Relaxed structures from a DFT study of CH3NH2 adsorbed on Al-terminated D023-ZrAl3(110)

They can include metastable forms and reference structures, such as a clean host or a free molecule. Learned potentials proposed many of the starting structures, and made any amorphous part.

A slab (Al66CH5NZr18), relaxed in rev-vdW-DF2 with the first 48 atoms held:
91
Lattice="12.1265 0 0 -0.2084 12.1247 0 0 0 25" pbc="T T F"
Al 6.063 0 6
Al 0.993 1.01 6
Al 8.05 2.021 6
Al 2.979 3.031 6
Al 10.036 4.042 6
Al 4.966 5.052 6
Al -0.104 6.062 6
Al 6.952 7.073 6
Al 1.882 8.083 6
Al 8.938 9.094 6
Al 3.869 10.104 6
Al 10.925 11.114 6
Al 3.529 0.505 7.417
Zr 10.662 1.439 7.417
Zr 5.437 2.602 7.417
Al 0.444 3.537 7.417
Al 7.502 4.546 7.417
Zr 2.508 5.481 7.417
Zr 9.41 6.644 7.417
Al 4.416 7.579 7.417
Al 11.474 8.588 7.417
Zr 6.481 9.523 7.417
Zr 1.256 10.685 7.417
Al 8.389 11.62 7.417
Al 6.063 0 8.834
Al 0.993 1.01 8.834
Al 8.05 2.021 8.834
Al 2.979 3.031 8.834
Al 10.036 4.042 8.834
Al 4.966 5.052 8.834
Al -0.104 6.062 8.834
Al 6.952 7.073 8.834
Al 1.882 8.083 8.834
Al 8.938 9.094 8.834
Al 3.869 10.104 8.834
Al 10.925 11.114 8.834
Zr 3.451 0.581 10.25
Al 10.584 1.516 10.25
Al 5.515 2.525 10.25
Zr 0.522 3.46 10.25
Zr 7.423 4.623 10.25
Al 2.43 5.558 10.25
Al 9.488 6.567 10.25
Zr 4.495 7.502 10.25
Zr 11.396 8.665 10.25
Al 6.403 9.599 10.25
Al 1.334 10.608 10.25
Zr 8.467 11.543 10.25
Al 8.047 2.027 11.585
Al 10.037 4.045 11.584
Al -0.105 6.064 11.588
Al 1.889 8.081 11.585
Al 3.872 10.105 11.585
Al 5.856 12.123 11.587
Al 1.012 1.029 11.72
Al 2.966 3.017 11.723
Al 4.977 5.063 11.719
Al 6.938 7.058 11.72
Al 8.949 9.104 11.707
Al 10.923 11.113 11.705
Zr 10.653 1.461 13.042
Zr 5.443 2.591 13.047
Zr 2.496 5.487 13.047
Zr 1.278 10.677 13.043
Zr 9.412 6.641 13.054
Zr 6.481 9.524 13.057
Al 3.47 0.565 13.413
Al 0.504 3.481 13.411
Al 7.436 4.603 13.4
Al 4.473 7.515 13.398
Al 11.389 8.669 13.44
Al 8.474 11.535 13.449
Al 8.047 2.019 14.232
Al 10.031 4.053 14.235
Al 12.019 6.071 14.236
Al 1.881 8.08 14.232
Al 3.881 10.101 14.236
Al 5.863 12.123 14.233
Al 1.011 1.031 14.541
Al 2.966 3.019 14.545
Al 4.971 5.059 14.532
Al 6.922 7.047 14.518
Al 10.964 11.153 14.484
Al 8.928 9.077 14.626
N 9.045 9.076 16.693
H 10.043 9.074 16.941
H 8.666 8.173 17.006
H 8.772 11.143 17.02
H 7.286 10.166 17.097
C 8.346 10.196 17.379
H 8.447 10.132 18.471

A slab (Al66CH5NZr18), relaxed in rev-vdW-DF2 with the first 48 atoms held:
91
Lattice="12.1265 0 0 -0.2084 12.1247 0 0 0 25" pbc="T T F"
Al 6.063 0 6
Al 0.993 1.01 6
Al 8.05 2.021 6
Al 2.979 3.031 6
Al 10.036 4.042 6
Al 4.966 5.052 6
Al -0.104 6.062 6
Al 6.952 7.073 6
Al 1.882 8.083 6
Al 8.938 9.094 6
Al 3.869 10.104 6
Al 10.925 11.114 6
Al 3.529 0.505 7.417
Zr 10.662 1.439 7.417
Zr 5.437 2.602 7.417
Al 0.444 3.537 7.417
Al 7.502 4.546 7.417
Zr 2.508 5.481 7.417
Zr 9.41 6.644 7.417
Al 4.416 7.579 7.417
Al 11.474 8.588 7.417
Zr 6.481 9.523 7.417
Zr 1.256 10.685 7.417
Al 8.389 11.62 7.417
Al 6.063 0 8.834
Al 0.993 1.01 8.834
Al 8.05 2.021 8.834
Al 2.979 3.031 8.834
Al 10.036 4.042 8.834
Al 4.966 5.052 8.834
Al -0.104 6.062 8.834
Al 6.952 7.073 8.834
Al 1.882 8.083 8.834
Al 8.938 9.094 8.834
Al 3.869 10.104 8.834
Al 10.925 11.114 8.834
Zr 3.451 0.581 10.25
Al 10.584 1.516 10.25
Al 5.515 2.525 10.25
Zr 0.522 3.46 10.25
Zr 7.423 4.623 10.25
Al 2.43 5.558 10.25
Al 9.488 6.567 10.25
Zr 4.495 7.502 10.25
Zr 11.396 8.665 10.25
Al 6.403 9.599 10.25
Al 1.334 10.608 10.25
Zr 8.467 11.543 10.25
Al 6.065 -0.001 11.588
Al 8.047 2.027 11.585
Al 10.037 4.045 11.585
Al 12.021 6.063 11.587
Al 1.889 8.08 11.585
Al 3.872 10.105 11.584
Al 1.012 1.029 11.72
Al 2.966 3.017 11.723
Al 4.977 5.063 11.719
Al 6.937 7.058 11.72
Al 8.948 9.104 11.707
Al 10.923 11.112 11.705
Zr 10.653 1.461 13.044
Zr 5.443 2.59 13.047
Zr 2.496 5.486 13.047
Zr 1.277 10.676 13.042
Zr 9.411 6.643 13.056
Zr 6.479 9.524 13.054
Al 3.471 0.563 13.411
Al 0.505 3.479 13.412
Al 7.437 4.601 13.397
Al 4.474 7.514 13.399
Al 11.387 8.671 13.449
Al 8.472 11.536 13.442
Al 8.046 2.019 14.231
Al 10.032 4.054 14.236
Al 12.02 6.07 14.232
Al 1.879 8.08 14.231
Al 3.88 10.099 14.235
Al 5.863 12.121 14.236
Al 1.013 1.028 14.541
Al 2.968 3.018 14.545
Al 4.973 5.057 14.532
Al 6.926 7.042 14.517
Al 10.963 11.153 14.486
Al 8.922 9.081 14.627
N 8.924 9.182 16.695
H 8.017 8.81 17.006
H 10.988 8.881 17.014
H 8.934 10.177 16.954
H 9.994 7.406 17.082
C 10.037 8.463 17.372
H 9.978 8.557 18.465

A slab (Al66CH5NZr18), relaxed in rev-vdW-DF2 with the first 48 atoms held:
91
Lattice="12.1265 0 0 -0.2084 12.1247 0 0 0 25" pbc="T T F"
Al 6.063 0 6
Al 0.993 1.01 6
Al 8.05 2.021 6
Al 2.979 3.031 6
Al 10.036 4.042 6
Al 4.966 5.052 6
Al -0.104 6.062 6
Al 6.952 7.073 6
Al 1.882 8.083 6
Al 8.938 9.094 6
Al 3.869 10.104 6
Al 10.925 11.114 6
Al 3.529 0.505 7.417
Zr 10.662 1.439 7.417
Zr 5.437 2.602 7.417
Al 0.444 3.537 7.417
Al 7.502 4.546 7.417
Zr 2.508 5.481 7.417
Zr 9.41 6.644 7.417
Al 4.416 7.579 7.417
Al 11.474 8.588 7.417
Zr 6.481 9.523 7.417
Zr 1.256 10.685 7.417
Al 8.389 11.62 7.417
Al 6.063 0 8.834
Al 0.993 1.01 8.834
Al 8.05 2.021 8.834
Al 2.979 3.031 8.834
Al 10.036 4.042 8.834
Al 4.966 5.052 8.834
Al -0.104 6.062 8.834
Al 6.952 7.073 8.834
Al 1.882 8.083 8.834
Al 8.938 9.094 8.834
Al 3.869 10.104 8.834
Al 10.925 11.114 8.834
Zr 3.451 0.581 10.25
Al 10.584 1.516 10.25
Al 5.515 2.525 10.25
Zr 0.522 3.46 10.25
Zr 7.423 4.623 10.25
Al 2.43 5.558 10.25
Al 9.488 6.567 10.25
Zr 4.495 7.502 10.25
Zr 11.396 8.665 10.25
Al 6.403 9.599 10.25
Al 1.334 10.608 10.25
Zr 8.467 11.543 10.25
Al 6.063 -0.001 11.584
Al 8.047 2.018 11.583
Al 10.033 4.038 11.571
Al -0.105 6.064 11.615
Al 1.883 8.085 11.572
Al 3.871 10.104 11.583
Al 1.007 1.025 11.723
Al 2.962 3.022 11.723
Al 4.976 5.064 11.718
Al 6.942 7.06 11.717
Al 8.957 9.104 11.725
Al 10.912 11.1 11.722
Zr 10.653 1.442 13.048
Zr 5.441 2.593 13.047
Zr 9.414 6.627 13.045
Zr 6.478 9.53 13.047
Zr 1.266 10.682 13.048
Zr 2.501 5.498 13.05
Al 3.464 0.57 13.417
Al 0.488 3.504 13.423
Al 7.425 4.607 13.405
Al 4.492 7.517 13.405
Al 11.43 8.621 13.402
Al 8.457 11.55 13.422
Al 6.065 -0.001 14.233
Al 8.045 2.014 14.23
Al 10.007 4.028 14.2
Al 1.917 8.094 14.201
Al 3.876 10.11 14.231
Al -0.104 6.072 14.372
Al 1 1.028 14.547
Al 2.963 3.027 14.543
Al 4.967 5.061 14.543
Al 6.95 7.063 14.543
Al 8.96 9.09 14.549
Al 10.921 11.093 14.547
N 11.865 6.202 16.44
H 10.857 6.158 16.639
H 0.044 7.147 16.71
H 0.125 4.183 16.919
H 1.543 5.255 16.983
C 0.475 5.178 17.226
H 0.324 5.306 18.307

A slab (Al66CH5NZr18), relaxed in rev-vdW-DF2 with the first 48 atoms held:
91
Lattice="12.1265 0 0 -0.2084 12.1247 0 0 0 25" pbc="T T F"
Al 6.063 0 6
Al 0.993 1.01 6
Al 8.05 2.021 6
Al 2.979 3.031 6
Al 10.036 4.042 6
Al 4.966 5.052 6
Al -0.104 6.062 6
Al 6.952 7.073 6
Al 1.882 8.083 6
Al 8.938 9.094 6
Al 3.869 10.104 6
Al 10.925 11.114 6
Al 3.529 0.505 7.417
Zr 10.662 1.439 7.417
Zr 5.437 2.602 7.417
Al 0.444 3.537 7.417
Al 7.502 4.546 7.417
Zr 2.508 5.481 7.417
Zr 9.41 6.644 7.417
Al 4.416 7.579 7.417
Al 11.474 8.588 7.417
Zr 6.481 9.523 7.417
Zr 1.256 10.685 7.417
Al 8.389 11.62 7.417
Al 6.063 0 8.834
Al 0.993 1.01 8.834
Al 8.05 2.021 8.834
Al 2.979 3.031 8.834
Al 10.036 4.042 8.834
Al 4.966 5.052 8.834
Al -0.104 6.062 8.834
Al 6.952 7.073 8.834
Al 1.882 8.083 8.834
Al 8.938 9.094 8.834
Al 3.869 10.104 8.834
Al 10.925 11.114 8.834
Zr 3.451 0.581 10.25
Al 10.584 1.516 10.25
Al 5.515 2.525 10.25
Zr 0.522 3.46 10.25
Zr 7.423 4.623 10.25
Al 2.43 5.558 10.25
Al 9.488 6.567 10.25
Zr 4.495 7.502 10.25
Zr 11.396 8.665 10.25
Al 6.403 9.599 10.25
Al 1.334 10.608 10.25
Zr 8.467 11.543 10.25
Al 6.065 0 11.615
Al 8.052 2.022 11.572
Al 10.037 4.044 11.583
Al -0.105 6.062 11.584
Al 1.879 8.081 11.584
Al 3.865 10.101 11.571
Al 1.008 1.024 11.723
Al 2.97 3.013 11.723
Al 4.978 5.062 11.718
Al 6.94 7.062 11.717
Al 8.949 9.112 11.724
Al 10.911 11.101 11.722
Zr 10.659 1.449 13.048
Zr 2.499 5.484 13.047
Zr 9.417 6.641 13.047
Zr 6.464 9.526 13.045
Zr 1.258 10.676 13.048
Zr 5.454 2.594 13.051
Al 3.495 0.548 13.422
Al 0.511 3.473 13.417
Al 7.439 4.621 13.405
Al 4.479 7.502 13.405
Al 11.403 8.654 13.422
Al 8.424 11.577 13.403
Al 8.06 2.055 14.201
Al 10.042 4.049 14.231
Al -0.105 6.063 14.233
Al 1.875 8.078 14.23
Al 3.855 10.073 14.199
Al 6.072 0 14.371
Al 1.011 1.017 14.547
Al 2.976 3.014 14.543
Al 4.975 5.053 14.544
Al 6.943 7.07 14.543
Al 8.935 9.115 14.549
Al 10.904 11.109 14.547
N 5.996 11.965 16.439
H 6.035 10.954 16.628
H 7.117 0.222 16.719
H 4.155 0.052 16.902
H 5.105 1.553 16.989
C 5.115 0.48 17.222
H 5.247 0.33 18.302
